At the DFT-LDA level, a substitutional Mo impurity at the Sb site in double perovskite Ba2YSbO6 (substituted fraction x = 1/4) shows a cell spin magnetic moment of 1 μB and a largest on-site spin moment of 0.660 μB.
According to r2SCAN+SOC, the (110) facet of cubic RhPtGe (F-43m) (6.1 Å thick film) has an electronic density of states near the Fermi level (within about 0.2 eV) of 0.780 states/eV per atom.